Calculated properties

dehydrated amorphous SiO₂ with strained, exposed Si and a free OH density of 1.4 nm⁻², band of the O-H stretch of OH bonded to Si (2 modes per cell), 1.5 nm² cell by r²SCAN+rVV10 (remark: such values missed their lab check in r2SCAN+rVV10; one small patch, and a learned potential made the glass) → harmonic vibrational frequency of the band's lowest mode 3846 cm-1, harmonic frequency ω of the band's highest-frequency mode 3851 cm-1
Mo (space group Im-3m), Bi on Mo's site at the top of the slip by 1/2[11-1] on (112) by DFT (r2SCAN) → net atomic charge of Bi from Bader analysis, site nearest the fault plane -0.37 e, nearest-neighbor distance of Bi on the site nearest the fault plane 2.79 Å, bismuth Bader net charge away from the fault (bulk-like site) -0.39 e, shortest interatomic distance to Bi at a site far from the fault 2.821 Å, defect relaxation volume away from the fault, in the bulk-like region 6.9 Å³
amorphous InGaZnO4 of low density (5.24 g/cm³), In atom (bonded to 5 O; to 6 O without the defect; 3.81 Å from the defect) at interstitial H (charge -1; as H on metal; nearest metals Ga at 1.6 Å, Zn at 2.4 Å, Zn at 2.4 Å, Zn at 2.8 Å and In at 3.0 Å) by LAK on r²SCAN geometries (remark: such values missed their lab check, which had only other elements; a learned potential made the glass; usually not the lowest form at this charge) → indium-115 quadrupolar coupling C_Q 154 MHz
hydroxyl-terminated α-Al₂O₃(0001) (15.3 μ-OH/nm²), band of the O-Si stretch of SiH2 bonded to Cl and O (one mode per cell) at the reacting site after the step O-H* + SiH2Cl2 → O-SiH2Cl* + HCl, 1.4 nm² cell by rev-vdW-DF2 (remark: such values missed their lab check in r2SCAN+rVV10; the product may have lower forms) → ν̃_harm 928 cm-1
clean Si-Co-Si trilayer-terminated CoSi₂(111), surface Co atom (bonded to 7 Si, and to Al of the adsorbate; 0.6 Å below the adsorbate-free surface's top heavy atom) beside intact adsorbed AlMe2(OiPr), coverage 0.91 per nm² by PBEsol ΔSCF on r²SCAN+rVV10 geometries (remark: its lab check passed, but had no case like this; at best metastable, as a reacted form is lower) → cobalt 2p3/2 core-electron binding energy shift (ΔCEBE) from the same level in the substrate -0.04 eV
isolated neutral Pt–Bi diatomic system, lowest electronic state found by scalar-relativistic r²SCAN → E(HOMO) at a distance of 0.45 Å -3.45 eV, E(HOMO) at a distance of 0.5 Å -3.99 eV, E(HOMO) at a distance of 0.6 Å -2.15 eV, E(HOMO) at a distance of 0.7 Å -2.91 eV, E(HOMO) at a distance of 0.8 Å -3.57 eV, E(HOMO) at a distance of 0.9 Å -4.60 eV
SrPt3Al2 (space group P6/mmm) by LAK (remark: not checked against measurements; the lattice has imaginary phonons at 295 K in one or more functionals) → ρ₀λ product along a (constant mean free path approximation) 34.7 ×10⁻¹⁶ Ω m², ρ₀λ product along c (constant mean free path approximation) 7.22 ×10⁻¹⁶ Ω m², direction-averaged ρ₀λ product (constant mean free path approximation) 15.3 ×10⁻¹⁶ Ω m²
intermediate in the aqueous oxidation of the Si-H bond of Si(GeH3)2(SiH3)-H (a cluster model of SiGe) by HO2⁻, 3 further explicit waters, etchant at 1 mol/L, multistep oxidation; at this point: adduct by B3LYP-D4/C-PCM → Si–H distance to the leaving group 1.491 Å, new-bond length d(Si–O) 1.877 Å, angle subtended at the central atom by the added group and the leaving group 91 degrees
w-GaN:Sc with Sc at 33.3% of cation sites, stress-free, one quasi-random Ga32Sc16N48 cell by DFT (r2SCAN) → a-axis lattice constant 3.304 Å, c-axis length 5.208 Å
wurtzite ZnO, N interstitial, charge +1, Cs symmetry, local vibrational mode: the highest of 2, mainly a stretch of O-N by DFT (r2SCAN) (remark: its lab check passed, but had no case like this) → harmonic ¹⁴N → ¹⁵N isotope shift for the defect N atom -25.1 cm-1, harmonic isotopic shift on replacing ¹⁶O with ¹⁸O at a site 1.26 Å from the defect's N -37.6 cm-1
amorphous Ga2O3, O atom (bonded to 3 Ga at 1.83 to 2.05 Å), defect-free, quenched sample 3 by LAK on r²SCAN geometries (remark: such values missed their lab check; a learned potential made the glass; the sign means little, as η is near 1) → ¹⁷O quadrupolar coupling constant C_Q -2.39 MHz
β-Si₃N₄ (space group P6₃/m), C interstitial, charge +1, spin 1/2, about C1 symmetry, nucleus: Si with 4 N at 1.70 to 1.74 Å, 2.42 Å from the atom with the most spin by hybrid DFT (HSE06) (remark: the isotropic part lacks core polarization) → ²⁹Si principal hyperfine coupling constant (smallest in magnitude) -59.0 MHz, ²⁹Si principal hyperfine coupling constant (intermediate in magnitude) -59.2 MHz, ²⁹Si A-tensor eigenvalue of greatest magnitude -70.0 MHz
amorphous mixed oxide of indium, gallium and zinc in the atomic proportions 1:1:2, Ga atom (bonded to 4 O; 3.53 Å from the defect) at interstitial H (charge -1; as H on metal; nearest metals Zn at 1.7 Å, Zn at 1.8 Å, Ga at 2.2 Å, Zn at 2.9 Å and Zn at 3.1 Å) by DFT (r2SCAN) (remark: such values missed their lab check; a learned potential made the glass; usually not the lowest form at this charge; includes a lasting rearrangement of the glass) → ⁷¹Ga C_Q 23.1 MHz, asymmetry parameter of the nuclear quadrupole interaction 0.22
AlF adsorbed on Rh(111) by optB88-vdW//rev-vdW-DF2 (remark: the same calculation in rev-vdW-DF2 missed its lab check) → adsorption energy, with more negative values meaning stronger binding -3.13 eV, formation energy relative to Al(s), HF(g) and H₂(g) -3.28 eV
second transition state in the aqueous cleavage of the Hf-O bond of Hf(OH)3-OY(OH)2(H2O) (a cluster model of doped or mixed HfO2) by HF2⁻, 3 further explicit waters, etchant at 1 mol/L, a path on which the metal first binds the new group; at this point: H transfer by ωB97M-V/SMD//B3LYP-D4 → Wiberg bond order (WBO) of the hafnium–oxygen bond to the leaving group 0.39, net atomic charge of the hafnium centre from intrinsic atomic orbitals 1.71 e, leaving O atom charge (IAO) -0.77 e
Si-I, complex of a substitutional In atom and a substitutional In atom, charge -1, spin 1/2, about D3d symmetry, nucleus: Si with 4 Si at 2.34 to 2.36 Å, 5.83 Å from the atom with the most spin, mean of 6 alike by hybrid DFT (HSE06) (remark: the isotropic part lacks core polarization) → isotropic HFCC of ²⁹Si -12.7 MHz, b(²⁹Si) (A∥ = a + 2b) -1.76 MHz